Si-substituted AlSb (F-43m, 3.12% Si occupancy on the Al site, 5.4×10²⁰ cm⁻³), charge-neutral periodic doping, cell fixed to the undoped r2SCAN+rVV10 lattice, dopant site symmetry -43m; DFT-r2SCAN (remark: not checked against measurements); interatomic distance from Si averaged over its first nearest neighbors (1NN) 2.660 Å; Si off-center displacement 0.00 Å; average first-nearest-neighbor (1NN) distance at the host site prior to substitution 2.667 Å